DFT results

Experiment gives AsRuTe (P21/c) a density of 8.58 g/cm³ (arsenopyrite type, 298 K, X-ray density). According to r2SCAN, AsRuTe [P2₁/c, no. 14] has a density of 8.44 g/cm³, an energy above competing phases of 136 meV/atom and a cohesive energy of 4.15 eV/atom. According to r2SCAN+rVV10, RbAuP [Cmce] has a density of 6.28 g/cm³, an energy above competing phases of -29 meV/atom and a cohesive energy of 3.27 eV/atom. At the r2SCAN+D4 level, LiAu(OH)2 [Pccm] shows a density of 6.07 g/cm³ and an energy above competing phases of 82 meV/atom. When Br3Rh (C2/m) is measured, the density is 5.56 g/cm³ (monoclinic). At the r2SCAN+rVV10 level, Br₃Rh [C2/m, no. 12] shows a density of 5.50 g/cm³, an energy above competing phases of -563 meV/atom and a cohesive energy of 3.13 eV/atom. In the lab, HgO4W (monoclinic, C2/c) shows a density of 9.212 g/cm³. At the r2SCAN+rVV10 level, HgO₄W [I4₁/a, no. 88] shows a density of 9.67 g/cm³, an energy above competing phases of 45 meV/atom and a cohesive energy of 5.12 eV/atom. At the r2SCAN+rVV10 level, ClNNa₂Zn [P4/mmm, no. 123] shows a density of 3.11 g/cm³ and a cohesive energy of 2.87 eV/atom. According to r2SCAN, AcFr₂S₄Y [P3̄m1, no. 164] has a density of 5.60 g/cm³ and an energy above competing phases of 34 meV/atom. According to r2SCAN+rVV10, Li5Hg2Bi [P4/mmm] has a density of 7.29 g/cm³, an energy above competing phases of 68 meV/atom, a cohesive energy of 1.95 eV/atom and a states at Fermi level of 0.25 per eV per atom. At the r2SCAN level, CdP₂Sr₂ [Pmmn, no. 59] shows a density of 4.30 g/cm³, an energy above competing phases of 52 meV/atom and a cohesive energy of 3.33 eV/atom. Measurements on Sc2Se3 (Fddd) find a cohesive energy of 4.91 eV per atom (heats of formation). Measurements on Sc2Se3 (Sc2S3 type, orthorhombic, Fddd) find a density of 4.55 g/cm³ (298 K). According to r2SCAN, Sc₂Se₃ [P3m1, no. 156] has a density of 4.38 g/cm³, an energy above competing phases of 42 meV/atom and a cohesive energy of 5.06 eV/atom. At the r2SCAN+rVV10 level, BiNaTe₂ [R3̄m, no. 166] shows a density of 6.27 g/cm³, an energy above competing phases of -62 meV/atom and a cohesive energy of 2.82 eV/atom. At the PBEsol level, Ti4In2CN [P-3m1] shows a density of 6.46 g/cm³ and a states at Fermi level of 0.43 per eV per atom.